Simulation summary

ωB97M-V/SMD//B3LYP-D4 gives the HF-assisted reaction of H2O with Si(OSiH3)3-F (a fluorinated SiO2 model cluster) that breaks the Si-F bond in aqueous solution (3 further explicit waters, etchant at 1 mol/L, associative path) (remark: this method missed its lab check; the change with temperature is unreliable) a largest free energy barrier at 80 °C measured from the reactants or any preceding minimum of 94.1 kJ mol⁻¹ and a log₁₀(k_TST/s⁻¹) per bond (80 °C, [etchant] = 1 M) of -1.1.
r2SCAN+rVV10 predicts that GaN(0001), with OH on three in four of the top Ga atoms and H2O on the rest, after adsorbing 5.7 HCl per nm² (1.05 nm² cell) (remark: a rebuilt layer, which a real surface needn't reach; the polar slab has an unscreened field; the starting surface has a lower form) has an average Bader charge before modification on lifted surface Ga bonded to 1 added Cl of 1.74 e, a mean Bader charge after the modification, lifted surface Ga bonded to 1 Cl of the added atoms of 1.96 e, an average length of the intact Ga–N back bonds before surface modification (lifted surface Ga bonded to 1 added Cl) of 1.945 angstrom and an avg. Ga–N backbond length, post-modification (intact bonds only, raised surface Ga with 1 added Cl attached) of 2.048 angstrom.
transition-state theory on r2SCAN+rVV10 gives the reaction [C2H3O2]* + Mo(MeCp)(CO)2(NO) → [C2H3O2]Mo(MeCp)(CO)(NO)* + CO (Mo(MeCp)(CO)2(NO) = dicarbonyl(methylcyclopentadienyl)(nitrosyl)molybdenum) at a full inhibitor layer of acetic acid (bound by AcOH + NH2* → C2H3O2* + NH3; 4.3 per nm²), less one molecule per cell, on amorphous Si3N4 with 4.3 NH2 and 4.3 NH per nm² (1.16 nm² cell, gas at 10 Pa) (remark: not checked against measurements; its edge-sharing tetrahedra may be unusually reactive; one patch of a glass that a learned potential made; the slab has a lower form; with estimated vibrations) a log10 of the net turnover frequency in s⁻¹ at 150 °C, neglecting competing reactions of -11.3, a log10 of the net turnover frequency in s⁻¹ at 250 °C, neglecting competing reactions of -9.3 and a log10 of the net turnover frequency in s⁻¹ at 350 °C, neglecting competing reactions of -8.0.
HSE06 ΔSCF on r2SCAN+rVV10 geometries gives a surface O atom (bonded to 2 Zn, and to Si of the adsorbate; 0.6 Å below the adsorbate-free surface's top heavy atom) beside reacted Si(OEt)4 (split into C6H15O3Si (on O and Zn) and C2H5O (on Zn)) on bare a-InGaZnO4 (coverage 0.86 per nm²) (remark: its lab check passed, but had no case like this; one small patch, and a learned potential made the glass; other products may be lower) an E_B(O 1s) (adsorbate-free surface E_vac = 0, calibrated to one experimental line) of 537.38 eV and a binding energy offset of the oxygen 1s photoemission peak from the substrate's own peak of 1.34 eV.